Computed values

When C on O's site next to Ti on Hf's site in monoclinic HfO2 in P21/c (charge -1, spin 1/2, on the O site with 4 Hf at a mean 2.20 Å, about C1 symmetry, nucleus: C with 1 Ti at 1.98 Å and 3 Hf at 2.25 to 2.34 Å, part of the defect and with the most spin) is calculated with r²SCAN on HSE06 geometries (remark: this charge is never the stable one), the net spin on the atom (in its Voronoi cell) is 0.692 electrons.
When a Cl-on-C substitution complexed with a Sc-on-Si substitution in 4H-carborundum (4H polytype, charge -1, spin 1/2, on the hexagonal site of C and the quasi-cubic site of Si, about C1 symmetry, nucleus: C with 4 Si at 1.84 to 1.90 Å, 1.84 Å from the atom with the most spin) is calculated with r²SCAN on HSE06 geometries, the net spin on the atom (in its Voronoi cell) is 0.027 electrons.